At the r2SCAN meta-GGA level, AgFe2O4 (space group R3m) shows a mass per unit volume of 5.81 g/cc, an energy relative to the most stable decomposition products of 155 meV atom⁻¹ and a cohesive energy of the solid of 4.47 eV per atom.
According to r2SCAN meta-GGA, calcium pyroniobate (Ca2Nb2O7) (space group Fd-3m) has a mass per unit volume of 4.42 g/cc, an energy relative to the most stable decomposition products of 39 meV atom⁻¹ and a cohesive energy of the solid of 6.52 eV per atom. In experiments on Ca2Nb2O7 (P21), the density is 4.39 g/cm³.
At the r2SCAN meta-GGA level, LaAuGa (space group Pnma) shows a mass per unit volume of 9.63 g/cc, an energy relative to the most stable decomposition products of -11 meV atom⁻¹, a cohesive energy of the solid of 4.26 eV per atom and a total density of states (TDOS) at EF of 0.83 per eV per atom.
According to r2SCAN meta-GGA, K2TiSe3 (space group Cmc21) has a mass per unit volume of 3.33 g/cc and a cohesive energy of the solid of 3.78 eV per atom.
According to r²SCAN+rVV10, PbFCl-type EuIF has a mass per unit volume of 6.40 g/cc, an energy relative to the most stable decomposition products of -72 meV atom⁻¹ and a cohesive energy of the solid of 4.65 eV per atom.
According to r2SCAN meta-GGA, Zn2Mn3O8 (space group R-3m) has a mass per unit volume of 5.23 g/cc and a cohesive energy of the solid of 4.56 eV per atom. Experimentally, Zn2Mn3O8 (ordered spinel) has a density of 5.06 g/cm³ (X-ray density).
According to r²SCAN+D4, yttrium oxide bromide (YOBr) (space group I4/mmm) has a mass per unit volume of 4.40 g/cc and an energy relative to the most stable decomposition products of 18 meV atom⁻¹.
At the DFT (PBE) level, RbCaU2Se4 (space group R-3m) shows a mass per unit volume of 6.81 g/cc, an energy relative to the most stable decomposition products of 62 meV atom⁻¹, a cohesive energy of the solid of 4.52 eV per atom and a total density of states (TDOS) at EF of 1.40 per eV per atom.
According to r2SCAN meta-GGA, La2Ni9Sb (space group Cmmm) has a mass per unit volume of 8.65 g/cc, an energy relative to the most stable decomposition products of 70 meV atom⁻¹, a cohesive energy of the solid of 4.66 eV per atom and a total density of states (TDOS) at EF of 0.65 per eV per atom.
According to r²SCAN+rVV10, Bi2Sc2Hf3S12 (space group P1) has a mass per unit volume of 5.36 g/cc, an energy relative to the most stable decomposition products of 52 meV atom⁻¹ and a cohesive energy of the solid of 5.22 eV per atom.
At the r2SCAN meta-GGA level, LiScZr2O6 (space group Pmc21) shows a mass per unit volume of 4.73 g/cc and a cohesive energy of the solid of 6.89 eV per atom.
According to r²SCANh, PbS (space group Pm-3m) has a mass per unit volume of 8.28 g/cc. Experiment gives PbS (rock salt, Fm-3m) a density of 7.6 g/cm³ (300 K).
At the r²SCAN+rVV10 level, NaBeBO3 (space group P21/c) shows a mass per unit volume of 2.63 g/cc, an energy relative to the most stable decomposition products of 111 meV atom⁻¹ and a cohesive energy of the solid of 5.86 eV per atom.
At the r²SCAN+rVV10 level, η-trimanganese dinitride shows a mass per unit volume of 6.13 g/cc, an energy relative to the most stable decomposition products of -68 meV atom⁻¹, a cohesive energy of the solid of 4.64 eV per atom and a total density of states (TDOS) at EF of 0.29 per eV per atom.
At the r2SCAN meta-GGA level, TiCoRhGe (space group F-43m) shows a mass per unit volume of 8.72 g/cc, an energy relative to the most stable decomposition products of 34 meV atom⁻¹, a cohesive energy of the solid of 5.32 eV per atom and a total density of states (TDOS) at EF of 0.13 per eV per atom.
According to r²SCAN+rVV10, Sc2CF2 (space group R-3m) has a mass per unit volume of 3.58 g/cc, an energy relative to the most stable decomposition products of 21 meV atom⁻¹ and a cohesive energy of the solid of 6.29 eV per atom.
At the r²SCAN+rVV10 level, Cu2Cr2Ti3Se8 (space group P-3m1) shows a mass per unit volume of 5.67 g/cc, an energy relative to the most stable decomposition products of 93 meV atom⁻¹, a cohesive energy of the solid of 4.39 eV per atom and a total density of states (TDOS) at EF of 0.35 per eV per atom.
According to r2SCAN meta-GGA, PON (space group R32) has a mass per unit volume of 2.39 g/cc, an energy relative to the most stable decomposition products of 53 meV atom⁻¹ and a cohesive energy of the solid of 4.90 eV per atom.
According to DFT (PBE), elemental iodine (I) (space group P3121) has a mass per unit volume of 4.41 g/cc, an energy relative to the most stable decomposition products of 113 meV atom⁻¹, a cohesive energy of the solid of 1.21 eV per atom and a total density of states (TDOS) at EF of 1.09 per eV per atom. Measurements on I (I2 molecular solid, Cmce) find a density of 4.93 g/cm³ (298 K). Measurements on I (orthorhombic, Cmce) find a cohesive energy of 1.105 eV per atom (standard enthalpy of atomisation).
At the r²SCAN+U level, AcBiFe2O6 (space group Imm2) shows a mass per unit volume of 8.36 g/cc and an energy relative to the most stable decomposition products of 10 meV atom⁻¹.
At the r2SCAN meta-GGA level, europium(II) chloride fluoride (EuClF) (space group P4/nmm) shows a mass per unit volume of 5.88 g/cc, an energy relative to the most stable decomposition products of -54 meV atom⁻¹ and a cohesive energy of the solid of 4.95 eV per atom.
According to r2SCAN meta-GGA, NaMn3O6 (space group P1) has a mass per unit volume of 4.36 g/cc and a cohesive energy of the solid of 4.81 eV per atom.
According to r²SCAN+U, Fe9Si3O16 (space group Pm) has a mass per unit volume of 4.90 g/cc and an energy relative to the most stable decomposition products of 24 meV atom⁻¹.
At the DFT (PBE) level, MgAg2In (space group Fm-3m) shows a mass per unit volume of 7.60 g/cc, an energy relative to the most stable decomposition products of -5 meV atom⁻¹, a cohesive energy of the solid of 2.38 eV per atom and a total density of states (TDOS) at EF of 0.21 per eV per atom.
At the r2SCAN meta-GGA level, V2WOs (space group Fm-3m) shows a mass per unit volume of 14.19 g/cc, a cohesive energy of the solid of 6.66 eV per atom and a total density of states (TDOS) at EF of 0.46 per eV per atom.
At the r2SCAN meta-GGA level, BaCoRuH6 (space group Cc) shows a mass per unit volume of 5.13 g/cc and a cohesive energy of the solid of 3.26 eV per atom.
According to r2SCAN meta-GGA, K4MgBeSi4O12 (space group I-4) has a mass per unit volume of 2.07 g/cc, an energy relative to the most stable decomposition products of 52 meV atom⁻¹ and a cohesive energy of the solid of 5.55 eV per atom.
At the r2SCAN meta-GGA level, LaHf4Zn8 (space group I4/mmm) shows a mass per unit volume of 9.63 g/cc, an energy relative to the most stable decomposition products of 110 meV atom⁻¹, a cohesive energy of the solid of 3.36 eV per atom and a total density of states (TDOS) at EF of 0.71 per eV per atom.
According to r2SCAN meta-GGA, SnF3 (space group Pm-3m) (no spin) has a mass per unit volume of 3.76 g/cc, a cohesive energy of the solid of 3.91 eV per atom and a total density of states (TDOS) at EF of 0.164 per eV per atom.
According to r²SCAN+U, LiMnO(PO4) (space group P-1) has a mass per unit volume of 3.61 g/cc and an energy relative to the most stable decomposition products of 18 meV atom⁻¹.
At the r²SCAN+U level, MgNiTiO4 (space group Imma) shows a mass per unit volume of 4.35 g/cc and an energy relative to the most stable decomposition products of 100 meV atom⁻¹.
At the r2SCAN meta-GGA level, Na2AgCuF6 (space group P21/c) shows a mass per unit volume of 4.37 g/cc, an energy relative to the most stable decomposition products of 0 meV atom⁻¹ and a cohesive energy of the solid of 3.59 eV per atom.